Calculated properties

[DFT-r2SCAN] Sb on the Si site at the (110) twin boundary in MnP-type NiSi, X_Si substitutional at the GB, distance to GB plane 3.3 Å, one X atom per 0.68 nm² (remark: not checked against measurements): segregation energy E_seg (zero: solute substituting in bulk NiSi, negative: bound) = 0.08 eV